First-principles data

compound & space group & system & theory & remark & result & experiment \\
\hline
fergusonite lanthanum niobate & - & +1% biaxial strain parallel to (010) & PBEsol & - & lowest optical phonon at the zone centre (negative if imaginary) 109.9 cm⁻¹; mean electronic relative permittivity 4.906; long-wavelength refractive index (mean over directions) 2.215 & unstrained LaNbO4 (fergusonite, C2/c): refractive index 2.187 (single crystal, greatest principal value) \\
N2 O1 Ti2 & I4/mmm & - & LDA & without LO-TO splitting & highest zone-center phonon 799 cm⁻¹ & - \\
Al2 In1 N3 & P3̄m1 & - & r2SCAN & without LO-TO splitting & highest zone-center phonon 729 cm⁻¹ & - \\
Au1 N1 Ti3 & Pm3̄m & +2% biaxial strain parallel to (001) & PBEsol & - & density of states within about 0.2 eV of the Fermi level 0.910 states/eV per atom; spin polarisation near the Fermi level 22.29 %; largest spin moment on one atom 0.188 μB; energy relative to the unstrained cell 10.71 meV/atom; mean in-plane stress, positive in tension 6.616 GPa & - \\
As1 I1 Sr2 & R3̄m & uniaxial strain ∥ [11̄00]: -1.5% & r2SCAN & - & computed smallest direct gap 1.901 eV & - \\
C4 Si3 Ti1 & P3m1 & uniaxial strain ∥ [0001]: +2.4% & PET-OMAD-S (machine-learned potential) & - & energy relative to the unstrained cell 7.790 meV/atom; uniaxial stress, positive in tension 9.070 GPa & - \\
Cu2GeS3 & Imm2 & - & LDA & - & volume 17 Å³ per atom & - \\
Au1 In1 Pd4 & C2/m & under 12 GPa pressure & TM & - & volume 15 Å³ per atom & - \\
Ga2 Mg3 O6 & R3m & -1.6% biaxial strain parallel to (0001) & PBEsol & - & energy relative to the unstrained cell 5.483 meV/atom; mean in-plane stress, positive in tension -5.075 GPa & - \\
O8 Ta2 W1 & Cm & +1.5% biaxial strain parallel to (001) & HSE06 & - & computed smallest direct gap 3.349 eV; energy relative to the unstrained cell 10.23 meV/atom; mean in-plane stress, positive in tension 7.844 GPa & - \\
Ag1 As1 Mg1 S4 & I4̄ & - & PBEsol & - & electron effective mass 0.26 electron masses & - \\
As1 B2 P1 & Pmc2₁ & -1.2% biaxial strain parallel to (001) & HSE06 & - & longest distance from As to its first shell of neighbours 2.070 Å; strain normal to the (001) plane 0.150 % & - \\